Calculations on monoclinic Co₂Pt₂Ni₅ (C2/m, #12) with EAM (force field) yield a G_H of 66.09 GPa, a Young's modulus (Voigt–Reuss–Hill average) of 178.4 GPa, a Poisson's ratio ν_H in the Hill approximation of 0.350, a longitudinal acoustic velocity (polycrystalline average) of 4.716 km/s, an aggregate shear-wave velocity V_S of 2.265 km/s and a Θ_D (elastic) of 336.1 K.
Calculations on Zn substituting for Ga (site 2 of 3) in La2IrPt3Ga4 (C222) (1 in 12) with r²SCAN+SOC yield a mean density of states in a window of roughly ±0.4 eV centred on E_F of 0.519 states/eV per atom.
With SOGGA, we obtain for trigonal Hf₂ZrSeTe₅ (P3m1, #156) a mean density of states in a window of roughly ±0.4 eV centred on E_F of 0.267 states/eV per atom.
Calculations on a P-on-S substitution (P_S) in orthorhombic MgCdSTe (I2₁2₁2₁, #24) (1-in-8 replacement) with PBEsol+D3(BJ) (remark: doubtful: it includes the strain energy of another functional's geometry) yield an energy of substitution of 2.94 eV.
Calculations on a Sb-on-Cu substitution (Sb_Cu) in 3R-YCuO₂ (1-in-7 replacement) with r²SCAN+D3(BJ) (remark: doubtful: the result may have an error that comes from the set-up or the analysis) yield a maximum local spin moment of 0.269 μB.
Calculations on tetragonal PdNiGa (P4/nmm, #129) with DFT-r2SCAN yield a unit-cell edge length a of 3.533 Å and a unit-cell parameter c of 6.422 Å.
With DFT-PBEsol, we obtain for a Ge-on-Si substitution (Ge_Si) in cubic MgRuRhSi (F4̄3m, #216) (1-in-8 replacement) an energy of substitution of 0.72 eV.
Calculations on monoclinic Mg₃Zn₅O₈ (Pm, #6) with SevenNet-0 (machine-learned potential) yield an average volume per atom of 12.4 A^3/atom.
Calculations on the (001) surface of La4RhIn (C2/c) (8.4 Å film) with DFT-HSE06 (remark: doubtful: it includes the strain energy of another functional's geometry) yield a surface energy σ of 0.85 J/m2.
Calculations on a neutral Se antisite on the Hf site (Se_Hf) in monoclinic HfZrS₂Se₂ (P2₁/m, #11) (relative to the pure elements, supercell of 24 atoms) with r²SCAN+D3(BJ) yield a formation enthalpy of 5.98 eV.
With DFT-PBEsol, we obtain for Ru substituting for Fe in Y2NbFeSi2 (P-4m2) (1 in 4) a mean density of states in a window of roughly ±0.4 eV centred on E_F of 0.872 states/eV per atom, a spin polarization near the Fermi level of -1.00 %, a total spin magnetic moment of the cell of 2.061 μB and a maximum local spin moment of 1.718 μB.
With DFT-PBEsol, we obtain for Ti2Ru3Ga (P4/mmm) an E_f of -0.67 eV per atom.
With DFT-HSE06, we obtain for a neutral Ga monovacancy (V_Ga) (site 1 of 4) in trigonal Ga₄Al₂NP₅ (P3m1, #156) (36-atom supercell) (remark: doubtful: the moment doesn't fit the electron count, so bands are partly filled on this k-mesh) a theoretical gap between the highest occupied and lowest unoccupied levels of 0.000 eV, a total spin magnetic moment of the cell of 2 μB and a maximum local spin moment of 0.264 μB.
With RPA@r²SCAN, we obtain for tetragonal TaV₅Ni₂ (P4̄m2, #115) an energy of mixing ΔE_mix (reference states: Ta₃Ni and V₃Ni, both in space group Pm3̄n) of -1.814 meV/atom.
With DFT-r2SCAN, we obtain for a neutral Sc monovacancy (V_Sc) in tetragonal Sc₂CoNiGa₁₀ (P4/mmm, #123) (relative to the pure elements, supercell of 28 atoms) a formation enthalpy of 2.47 eV.
Calculations on a neutral Sn monovacancy (V_Sn) (next to 3 Au and 3 Cu) in trigonal AuCuIn₂Sn₄ (P3m1, #156) (relative to the pure elements, supercell of 32 atoms) with r²SCAN+SOC (remark: doubtful) yield a formation enthalpy of 1.10 eV.
Calculations on a sheet of Ge2Sb4STe7 (Pm) (1 layer) with r²SCAN+rVV10 yield an energy of cleavage of 0.35 J/m2.
With DFT-HSE06, we obtain for HfTi3Ni4Si4 (P-43m) a theoretical largest energy gap near the Fermi level of 0.991 eV and a theoretical gap between the highest occupied and lowest unoccupied levels of 0.991 eV.
With r²SCAN+SOC, we obtain for a (100)-oriented tetragonal CaPtGeSi₂ surface (I4mm, #107) (slab thickness = 12.8 Å) a work function Φ of 4.17 eV.
With PET-OMat-S (machine-learned potential), we obtain for Rh2Pt4In3Sn5 (Pm) an average volume per atom of 21.4 A^3/atom.
Calculations on a Bi-on-Sn substitution (Bi_Sn) in hexagonal Sc₅Sn₃ (P6₃/mcm, #193) (1-in-12 replacement) with mBEEF yield a mean density of states in a window of roughly ±0.4 eV centred on E_F of 0.697 states/eV per atom.
Calculations on orthorhombic Pd₄Ni₂Ge₂Si (Amm2, #38) with HISS yield a mean density of states in a window of roughly ±0.2 eV centred on E_F of 0.179 states/eV per atom.
With HISS, we obtain for a (100)-oriented tetragonal La₄SnSe₃ surface (I4/mmm, #139) (slab thickness = 6.1 Å) (remark: doubtful: it includes the strain energy of another functional's geometry) a surface energy σ of 0.57 J/m2.
With DFT-HSE06, we obtain for Sr4Ir2CdIn3 (Cm) a mean density of states in a window of roughly ±0.4 eV centred on E_F of 0.523 states/eV per atom and an energy of mixing ΔE_mix (reference states: Sr₂IrCd₂ and Sr₂IrIn₂, both in space group C2/m) of 13.19 meV/atom.
Calculations on a (101)-oriented tetragonal Hf₄NiAl surface (P4/mcc, #124) (slab thickness = 4.1 Å) with SOGGA (remark: doubtful: it includes the strain energy of another functional's geometry) yield a surface energy σ of 2.11 J/m2.
Calculations on a two-dimensional crystal of RhPoBr with DFT-HSE06 yield a theoretical largest energy gap near the Fermi level of 2.134 eV and a theoretical gap between the highest occupied and lowest unoccupied levels of 2.134 eV.
Calculations on the (110) surface of TiTaIr2 (P4/mmm) (6.1 Å film) with DFT-PBEsol yield a surface energy σ of 2.81 J/m2.
With DFT-r2SCAN, we obtain for Zn substituting for Ga in Ti2MnIr2CuGa2 (P-4m2) (1 in 8) a mean density of states in a window of roughly ±0.4 eV centred on E_F of 0.366 states/eV per atom.
Calculations on a (100)-oriented tetragonal Ga₂AlNP₂ surface (I4̄m2, #119) (slab thickness = 7.3 Å) with DFT-r2SCAN yield an electron affinity of 4.35 eV.
Calculations on a neutral Pd monovacancy (V_Pd) in rhombohedral RhPt₃Pd₃ (R3̄, #148) (relative to the pure elements, supercell of 28 atoms) with DFT-r2SCAN yield a formation enthalpy of 1.06 eV.
Calculations on a (112̄0)-oriented trigonal LiTiTe₂ surface (P3̄m1, #164) (slab thickness = 9.7 Å) with BEEF-vdW yield a net magnetic moment μ of 0.13 μB per atom.
With r²SCAN+SOC, we obtain for the (110) surface of Zr2NbRh (P4/mmm) (4.7 Å film) a work function Φ of 3.78 eV.